Computed values

Crystal  Space group  Case  Theory  Cell volume per atom [Å³/atom]
Bi₂Ca₂O₂Pb₃  P-4m2  -  HSE12s  26
As₃In₇N₃Sb  Imm2  -1.6% uniaxial strain parallel to [001]  PBEsol  23